r2SCAN meta-GGA predicts that LaGa4 (Imma) has a G-modulus of 36.6 GPa, an elastic modulus of 93.2 GPa, a Poisson's ratio of 0.27, a mass per unit volume of 6.73 g/cc, a bulk modulus of 68.4 GPa and a universal elastic anisotropy (AU) of 0.33.
r2SCAN shifted to the HSE06 gap gives Na1 Nd2 O6 Os1 (#14) a refractive index n for 589 nm light polarised at 6° to the c axis of 2.19, a refractive index at 589 nm nearly normal to the bc plane of 2.23 and a refractive index along the b axis at 589 nm of 2.24.
r2SCAN meta-GGA predicts that Al2 Mg3 N4 (#15) has an electron m* (∥ b) of 0.29 m_0, an electron m* at 14° relative to the a–b plane normal of 0.30 m_0 and an effective electron mass at 14° to the a direction of 0.31 m_0.
HSE06 hybrid DFT predicts that F1 Se1 (#1) has a theoretical minimum direct band gap of 2.44 eV and a theoretical band gap with SOC of 2.22 eV.
HSE06 hybrid DFT predicts that P6 Sn1 Sr7 (#72) has a theoretical electronic band gap of 1.66 eV.
r2SCAN+U gives Fe1 O3 Sr2 (#71) a mean Bader atomic volume of strontium of 16.4 Å^3, a mean Bader atomic volume of iron of 12.7 Å^3 and a mean Bader atomic volume of oxygen of 14.8 Å^3.
r2SCAN meta-GGA gives Pt1 Ta2 (#69) an elastic stiffness C44 of 69.6 GPa, an elastic stiffness C55 of 101 GPa and an elastic stiffness C66 of 86.9 GPa.
r2SCAN+rVV10 gives ZnMn2O8 (P-3) a V/N of 13.3 A^3/atom.